First-principles data

Formula; Space group; System; Theory; Remark; Highest-frequency Γ mode without LO–TO splitting [cm^-1]
Rb3Ag3Sb2; R-3m; -; PET-OMat-S+D3(BJ) (machine-learned potential); without LO-TO splitting; 197
AcLuS3; Cmcm; on the lattice of AcLuSe3; GGA-PBEsol; without LO-TO splitting; 285
K4PdPtH4; Cmmm; -; GGA-PBEsol; without LO-TO splitting; 1973
chalcopyrite ZnSnN2; -; at 7.5 GPa; r2SCAN meta-GGA; without LO-TO splitting; 696
SrCuZnGa; R3m; -; GGA-PBEsol; without LO-TO splitting; 216
ZnAl2SiP4; I-42m; -; GGA-PBEsol; without LO-TO splitting; 472
Mo2Ru3Ni; P3m1; +2.25% shear strain between [11-20] and [1-100]; r2SCAN meta-GGA; without LO-TO splitting; 250
YTeO; Cmce; -; SevenNet-l3i5 (machine-learned potential); without LO-TO splitting; 419
Ta4Mo; R-3m; -; HSE06 hybrid DFT; without LO-TO splitting; 221
In5GaAs2Sb4; C2; -; r2SCAN meta-GGA; without LO-TO splitting; 214
Ti2CSi MAX phase; -; +1.5% biaxial strain in the (0001) plane, other dimensions held; PET-MAD-S 1.6 (machine-learned potential); without LO-TO splitting; 574
Ca3Sn2PbTe6; C2/m; -; r2SCAN meta-GGA; without LO-TO splitting; 162